Computed values

CoPtGeSi (space group P21, monoclinic), (100) face, film thickness 4.8 Å by r²SCAN -> electronic DOS in a window of about ±0.2 eV centered on the Fermi energy 0.837 states/eV per atom
Janus SnSSe, nanosheet, N = 3 layers by PBE+D3(BJ) (remark: doubtful) -> electron affinity (EA) 5.71 eV